Ni₅Pt₂Mn₃(110) surface (space group Pmmm, no. 47), 8.4 Å thick
functional: r2SCAN
surface energy: 1.86 J/m²

InCuPtHf(110) surface (space group F4̄3m, no. 216), 9.1 Å thick
functional: HSEsol+SOC
remark: doubtful: it includes the strain energy of another functional's geometry
surface energy: 1.82 J/m²

Cu₂SrSiS₄(100) surface (space group I4̄2m, no. 121), 15.3 Å thick
functional: HSE06
surface energy: 0.37 J/m²

Mo₅Nb(010) surface (space group C2/m, no. 12), 6.7 Å thick
functional: r2SCAN
surface energy: 3.05 J/m²

Pd₅Pt(100) surface (space group C2/m, no. 12), 9.0 Å thick
functional: r2SCAN
surface energy: 1.56 J/m²

Mn₅VNb₄(110) surface (space group P4/mmm, no. 123), 8.5 Å thick
functional: vdW-DF2
remark: doubtful: it includes the strain energy of another functional's geometry
surface energy: 2.11 J/m²

ZrPd6Au2 (space group C2/m), (100) surface, 4.2 Å film
functional: HISS
remark: doubtful: it includes the strain energy of another functional's geometry
surface energy: 1.57 J/m²

SrLaSi4 (space group I-4m2), (100) surface, 8.7 Å film
functional: r2SCAN
surface energy: 1.01 J/m²

AlInScY(110) surface (space group F4̄3m, no. 216), 5.0 Å thick
functional: r2SCAN
surface energy: 1.05 J/m²

MgRuIn2 (space group Cmcm), (010) surface, 10.5 Å film
functional: LDA
remark: doubtful: it includes the strain energy of another functional's geometry
surface energy: 0.94 J/m²

Ru₄MoHf₅(101) surface (space group P4/mmm, no. 123), 12.6 Å thick
functional: PET-OMAD-S (machine-learned potential)
surface energy: 2.83 J/m²

Al₂CoTeO₈(100) surface (space group Cmmm, no. 65), 9.2 Å thick
functional: PBEsol
remark: doubtful
surface energy: 1.96 J/m²